First-principles data

compound; symmetry; system; functional; net magnetic moment μ [μB per atom]; lab value
L10 IrMn; P4/mmm; -; DFT-PBE; 0.00; -
Ba₂MnFeO₆; P4/mmm; -2.4% strain applied along the [100] axis; revPBE; 0.69; -
TiVCN; P3m1; -; LDA (VWN); 0.00; -
CoFe₃; P4/mmm; -; revPBE; 2.33; CoFe3 (phase not stated): saturation moment per atom = 2.5 μB (approximate peak value of Fe-Co alloys near this composition)
La₃Rh₆Co₂B₆; Fmmm; -; DFT-PBE; 0.00; -
Ru₇Co; Pmmm; +2.4% isotropic strain within the (001) plane; DFT-PBE; 0.18; -
Rb₂AgTiF₆; Fm3̄m; -; DFT-PBE; 0.10; -
ordered MnSe₀.₅Te₀.₅; P2/m; -1.5% strain applied along the [001] axis; DFT-PBE; 0.00; -